[PET-MAD-S 1.6+D3(BJ) (machine-learned potential)] AuAsF4 (space group Cmmm): lowest optical phonon at the zone centre (negative if imaginary) = -270.9 cm⁻¹
[DFT-PBEsol] LaAl₄ (space group I4/mmm), constrained to the SrAl₄ lattice: lowest optical phonon at the zone centre (negative if imaginary) = 96.08 cm⁻¹
[CHGNet 0.3.0 (machine-learned potential)] Na₂Ni₃SbO₈ (space group R3̄m): lowest optical phonon at the zone centre (negative if imaginary) = -205.4 cm⁻¹
[PET-OMAD-S (machine-learned potential)] In₂PAs (space group P4̄m2), -1.5% isotropic strain within the (001) plane: lowest optical phonon at the zone centre (negative if imaginary) = 57.22 cm⁻¹
[PET-OMat-S (machine-learned potential)] Mo₄N₃ (space group I4/mmm): lowest optical phonon at the zone centre (negative if imaginary) = -219.1 cm⁻¹
[MACE-MPA-0 (machine-learned potential)] AuAg₂Sb (space group P6̄m2): lowest optical phonon at the zone centre (negative if imaginary) = 34.31 cm⁻¹
[vdW-DF-cx] InS (space group C2/m): lowest optical phonon at the zone centre (negative if imaginary) = 39.64 cm⁻¹
[MACE-MPA-0 (machine-learned potential)] PbZrSe₃ (space group P4mm): lowest optical phonon at the zone centre (negative if imaginary) = -33.06 cm⁻¹